DFT results

zirconium niobium nitride Zr2NbN3 (space group P-3m1)
functional: MS2
electronic density of states near the Fermi level (within about 0.2 eV): 0.358 states/eV per atom

intermetallic NiBi2 (space group C2/m), under biaxial strain of -1.6% in the (001) plane
functional: DFT-PBEsol
electronic density of states near the Fermi level (within about 0.2 eV): 0.485 states/eV per atom

hafnium zirconium titanium nitride Hf2ZrTi2N5 (space group I4/mmm), under biaxial strain of +1.5% in the (001) plane, other dimensions fixed
functional: DFT (LDA)
electronic density of states near the Fermi level (within about 0.2 eV): 0.410 states/eV per atom

ordered W0.5Mo0.5O3 (space group P4/mmm)
functional: DFT (LDA)
remark: doubtful
electronic density of states near the Fermi level (within about 0.2 eV): 0.087 states/eV per atom

Sn2SSeTe2 (space group P3m1)
functional: rev-vdW-DF2
electronic density of states near the Fermi level (within about 0.2 eV): 0.419 states/eV per atom

intermetallic Ni3Cu2Al5 (space group P4/mmm), uniaxial [110] strain of +1.5%
functional: WC
remark: doubtful: the k-mesh, or the interpolation on it, may be too coarse
electronic density of states near the Fermi level (within about 0.2 eV): 0.273 states/eV per atom

Na (space group Im-3m)
functional: DFT-PBE
electronic density of states near the Fermi level (within about 0.2 eV): 0.459 states/eV per atom
avg. Fermi velocity vF: 10.71 10⁵ m/s
Hill shear modulus: 2.71 GPa
Young's modulus (Voigt–Reuss–Hill average): 7.31 GPa
single-crystal elastic constant C11: 8.86 GPa
single-crystal elastic constant C12: 7.51 GPa
measured: shear modulus 2.53 GPa, Young's modulus 6.8 GPa (bcc), C11 7.59 GPa (bcc), C12 6.3 GPa (single crystal, 298 K)

intermetallic Li2Pd (space group P6/mmm)
functional: DFT-PBEsol
electronic density of states near the Fermi level (within about 0.2 eV): 0.239 states/eV per atom
avg. Fermi velocity vF: 8.368 10⁵ m/s

Au2PTe3I2 (space group Pm), under biaxial strain of -1% in the (001) plane
functional: DFT-PBE
electronic density of states near the Fermi level (within about 0.2 eV): 0.336 states/eV per atom
strain energy: 1.336 meV/atom
average in-plane normal stress (+ tensile, − compressive): -0.706 GPa

ordered Sn0.5Ge0.25Si0.25 (space group R3m)
functional: DFT (LDA)
electronic density of states near the Fermi level (within about 0.2 eV): 0.188 states/eV per atom
avg. Fermi velocity vF: 4.734 10⁵ m/s

Hf3S2Se2Te2 (space group C2/m)
functional: rev-vdW-DF2
remark: doubtful
electronic density of states near the Fermi level (within about 0.2 eV): 0.105 states/eV per atom

intermetallic Ni3CuBi2 (space group P-6m2), lattice parameters set to Ni3CuIn2 values
functional: DFT-r2SCAN
electronic density of states near the Fermi level (within about 0.2 eV): 0.518 states/eV per atom

PtNiGeSi (space group Pm), under biaxial strain of +2% in the (100) plane
functional: r2SCAN+rVV10
electronic density of states near the Fermi level (within about 0.2 eV): 0.274 states/eV per atom

delta-WN
functional: AM05
electronic density of states near the Fermi level (within about 0.2 eV): 0.517 states/eV per atom
avg. Fermi velocity vF: 7.021 10⁵ m/s

titanium molybdenum nitride TiMoN2 (space group P-3m1), under biaxial strain of +0.5% in the (0001) plane
functional: DFT-PBE
remark: doubtful
electronic density of states near the Fermi level (within about 0.2 eV): 0.302 states/eV per atom

Ta2RuCN2 (space group Cm)
functional: DFT (LDA)
electronic density of states near the Fermi level (within about 0.2 eV): 0.305 states/eV per atom

ordered Si0.5Ge0.25Sn0.25 (space group P3m1), uniaxial [1-100] strain of -1.5%
functional: DFT-r2SCAN
electronic density of states near the Fermi level (within about 0.2 eV): 0.063 states/eV per atom
strain energy: 2.047 meV/atom
uniaxial stress (tension positive): -1.743 GPa

lanthanum aluminum nickel oxide La2AlNiO6 (space group P4/mmm), under biaxial strain of -1% in the (001) plane
functional: DFT-PBEsol
electronic density of states near the Fermi level (within about 0.2 eV): 0.101 states/eV per atom
spin polarization around the Fermi energy: 0.73 %
strain energy: 3.206 meV/atom
average in-plane normal stress (+ tensile, − compressive): -4.513 GPa

barium tantalum oxide BaTaO3 (space group Pm-3m), under biaxial strain of +3% in the (111) plane
functional: DFT-PBE
electronic density of states near the Fermi level (within about 0.2 eV): 0.257 states/eV per atom
strain energy: 20.15 meV/atom
average in-plane normal stress (+ tensile, − compressive): 7.949 GPa

lanthanum yttrium titanium oxide LaYTi2O6 (space group Fm-3m)
functional: DFT-PBE
electronic density of states near the Fermi level (within about 0.2 eV): 0.405 states/eV per atom

L10 TiAl
functional: DFT-r2SCAN
electronic density of states near the Fermi level (within about 0.2 eV): 0.806 states/eV per atom
avg. Fermi velocity vF: 4.045 10⁵ m/s
Hill shear modulus: 77.54 GPa
Young's modulus (Voigt–Reuss–Hill average): 191.8 GPa
single-crystal elastic constant C11: 212.4 GPa
single-crystal elastic constant C12: 64.63 GPa
measured: TiAl (L1_0, P4/mmm): Young's modulus 173 GPa (298 K); TiAl (γ, P4/mmm): shear modulus 75.7 GPa (298 K)

hafnium ruthenium nitride HfRuN2 (space group P-6m2)
functional: PW91
electronic density of states near the Fermi level (within about 0.2 eV): 0.710 states/eV per atom

tantalum molybdenum nitride TaMoN2 (space group P-3m1)
functional: DFT-PBE
electronic density of states near the Fermi level (within about 0.2 eV): 0.398 states/eV per atom
avg. Fermi velocity vF: 6.101 10⁵ m/s

intermetallic YAu2 (space group I4/mmm)
functional: MS2
electronic density of states near the Fermi level (within about 0.2 eV): 0.358 states/eV per atom
avg. Fermi velocity vF: 6.436 10⁵ m/s